DFT results

HSE06 predicts that cobaltosic oxide (space group Fd-3m) has a highest phonon at Γ with LO-TO splitting of 745 cm⁻¹.
revPBE gives α-molybdic anhydride (space group Pnma) (remark: it relaxed far from the starting structure) a highest phonon at Γ with LO-TO splitting of 1017 cm⁻¹.